DFT results

When intermetallic TiMo2Ru (Immm, No. 71) is calculated with HSE12s, the density of states within about 0.2 eV of the Fermi level is 0.488 states/eV per atom and the mean Fermi velocity is 6.832 10⁵ m/s.
We ran PBEsol on Zr2NbAuN (zirconium niobium gold nitride) (P4/mmm, No. 123) and found that its density of states within about 0.2 eV of the Fermi level is 0.596 states/eV per atom, its shear modulus (Hill average) is 78.88 GPa, its Young's modulus (Hill average) is 207.9 GPa, its elastic constant C11 is 322.1 GPa, its elastic constant C12 is 102.4 GPa and its elastic constant C13 is 114.4 GPa.
We ran HSE06 on Ta2V3Cu (R-3m) and found that its density of states within about 0.2 eV of the Fermi level is 0.671 states/eV per atom, its shear modulus (Hill average) is 84.10 GPa, its Young's modulus (Hill average) is 222.4 GPa, its elastic constant C11 is 311.8 GPa, its elastic constant C12 is 167.8 GPa and its elastic constant C13 is 133.0 GPa.
When SrMg2Si2 (strontium magnesium silicide) (I4/mmm, No. 139) is calculated with PBEsol, the density of states within about 0.2 eV of the Fermi level is 0.347 states/eV per atom, the shear modulus (Hill average) is 37.36 GPa, the Young's modulus (Hill average) is 91.34 GPa, the elastic constant C11 is 104.9 GPa, the elastic constant C12 is 22.23 GPa and the elastic constant C13 is 33.29 GPa.
When Mg4ZnSn (P4/mmm) is calculated with HSE06, the density of states within about 0.2 eV of the Fermi level is 0.293 states/eV per atom.
When TiTaCSi (Pmm2, No. 25) (on the lattice of TiVCSi) is calculated with HSE06, the density of states within about 0.2 eV of the Fermi level is 0.451 states/eV per atom.
When eta-AuSn4 (Ccce) (+1.6% uniaxial strain along [100]) is calculated with rVV10, the density of states within about 0.2 eV of the Fermi level is 0.469 states/eV per atom.
We ran AM05 on intermetallic HfZrMn4 (F-43m, No. 216) (+0.5% uniaxial strain along [110]) and found that its density of states within about 0.2 eV of the Fermi level is 1.095 states/eV per atom, its spin polarisation near the Fermi level is 36.89 % and its largest spin moment on one atom is 0.818 μB.
When ZrNb2C2 (zirconium niobium carbide) (Immm, No. 71) is calculated with SOGGA, the density of states within about 0.2 eV of the Fermi level is 0.313 states/eV per atom.
We ran r2SCAN on Sc3S4 (I4/mmm) (+1.6% biaxial strain in the (100) plane, other dimensions held) and found that its density of states within about 0.2 eV of the Fermi level is 0.286 states/eV per atom, its energy relative to the unstrained cell is 6.976 meV/atom and its mean in-plane stress, positive in tension is 3.359 GPa.
When intermetallic Sc3Ru2Cu (Cmmm, No. 65) is calculated with r2SCAN, the density of states within about 0.2 eV of the Fermi level is 0.407 states/eV per atom, the Drude plasma energy (mean over directions) is 4.369 eV and the resistivity times mean free path, ρλ (mean over directions) is 14.51 10⁻¹⁶ Ω m².
We ran r2SCAN on TiMoZnAl (Pmmm) and found that its density of states within about 0.2 eV of the Fermi level is 0.461 states/eV per atom, its mean Fermi velocity is 4.499 10⁵ m/s, its Drude plasma energy (mean over directions) is 4.593 eV and its resistivity times mean free path, ρλ (mean over directions) is 12.87 10⁻¹⁶ Ω m².
We ran r2SCAN on La3AuN3 (P4/mmm) and found that its density of states within about 0.2 eV of the Fermi level is 0.249 states/eV per atom.
We ran LAK on intermetallic Y3Ru2Ni (P4/mmm, No. 123) (-1% biaxial strain in the (110) plane) (remark: doubtful) and found that its density of states within about 0.2 eV of the Fermi level is 0.411 states/eV per atom.
When Ag2Pd3Sn2 (R3m) (on the lattice of Mg2Pd3Sn2) is calculated with HSE06, the density of states within about 0.2 eV of the Fermi level is 0.261 states/eV per atom.
We ran PBEsol on HfVTi2N4 (hafnium vanadium titanium nitride) (Pmm2, No. 25) and found that its density of states within about 0.2 eV of the Fermi level is 0.534 states/eV per atom, its shear modulus (Hill average) is 151.6 GPa, its Young's modulus (Hill average) is 388.3 GPa, its Poisson's ratio (Hill average) is 0.281, its longitudinal speed of sound in a polycrystal is 7.784 km/s and its transverse speed of sound in a polycrystal is 4.295 km/s.